DFT results

Task: estimate the r2SCAN result for NiCoVS4 [Imma].
Answer: ΔE_f -0.73 eV per atom

Q: What does r2SCAN give for Y₅Sn₂Ge₂ [Cmce]?
A: The ΔE_f is -0.93 eV per atom.

Q: What does r²SCAN+rVV10 give for La₂PdAgSb₄ [P4̄m2]?
A: The ΔE_f is -0.90 eV per atom.

Task: estimate the r²SCAN+U result for MnPO₄ [C2/c].
Answer: ΔE_f -2.30 eV per atom